{"compound": "Pt4Cu3", "space_group": "R3", "system": "Au at the Pt position (site 1 of 2), on 1 of 16 sublattice sites", "method": "HSE", "density of states N(E) averaged over approximately EF ± 0.4 eV [states/eV per atom]": 0.490}